Computed values

Task: estimate the PET-MAD-S 1.6 (machine-learned potential) result for BiInF6 (R-3).
Answer: energy of formation -2.67 eV per atom